Crystal; System; Method; Remark; Isotropic ¹¹⁵In hyperfine coupling [MHz]; Principal ¹¹⁵In hyperfine value (smallest in size) [MHz]; Principal ¹¹⁵In hyperfine value (middle in size) [MHz]; Principal ¹¹⁵In hyperfine value (largest in size) [MHz]
amorphous In-Ga-Zn oxide (In:Ga:Zn = 2:1:3); "In atom (neighbours O at 2.07, 2.09 and 2.12 Å; nearest metal In at 3.22 Å; 1.4 Å from the defect) with the most spin in its sphere at an O vacancy (charge +1; the missing O was bonded to 1 In and 2 Zn; nearest metals In at 1.4 Å, Zn at 2.5 Å, Zn at 2.8 Å, In at 3.0 Å and Zn at 3.2 Å)"; r2SCAN; "not checked against measurements; a learned potential made the glass; this method's Ga and In couplings were 30 to 70% too small in two measured radicals; the isotropic part lacks core polarization; this form is never the stable one in HSE06"; 3969; 3875; 3878; 4153
indium gallium oxide (amorphous, 1 In per 5 Ga); "In atom (neighbours O at 2.13, 2.14, 2.16, 2.17, 2.22 and 2.43 Å; nearest metal Ga at 3.06 Å; 3.64 Å from the defect) at an O vacancy (charge +1; the missing O was bonded to 3 Ga; nearest metals Ga at 1.5 Å, Ga at 2.4 Å, Ga at 2.7 Å, Ga at 2.8 Å and Ga at 3.1 Å)"; LAK on r²SCAN geometries; "not checked against measurements; a learned potential made the glass; it may ionize in a larger cell; the isotropic part lacks core polarization; this form is never the stable one in HSE06"; 97.0; 95.0; 96.0; 101
amorphous InGaZnO4 of low density (5.24 g/cm³); "In atom (neighbours O at 2.14, 2.15, 2.20, 2.20, 2.35 and 2.59 Å; nearest metal Ga at 3.00 Å; 5.25 Å from the defect) at an O vacancy (charge +1; the missing O was bonded to 2 Ga and 1 Zn; nearest metals Ga at 1.7 Å, Ga at 1.8 Å, Zn at 3.3 Å, Ga at 3.9 Å and In at 3.9 Å)"; LAK on r²SCAN geometries; "not checked against measurements; a learned potential made the glass; the isotropic part lacks core polarization; this form is never the stable one in HSE06"; 32.9; 31.3; 31.5; 36.0
a-In–Ga–Zn–O with cation ratio In:Ga:Zn = 5:1:3; "In atom (neighbours O at 2.13, 2.18, 2.19, 2.20 and 2.60 Å; nearest metal Zn at 3.06 Å; 2.04 Å from the defect) with the most spin in its sphere at an O vacancy holding one H (charge 0; as H on metal; the missing O was bonded to 2 In, 1 Ga and 1 Zn; nearest metals In at 2.0 Å, In at 2.0 Å, In at 2.6 Å, In at 3.3 Å and Ga at 3.5 Å)"; LAK on r²SCAN geometries; "not checked against measurements; a learned potential made the glass; the structure isn't a minimum in HSE06; it may ionize in a larger cell; the isotropic part lacks core polarization; this form is never the stable one in HSE06"; 2840; 2783; 2787; 2949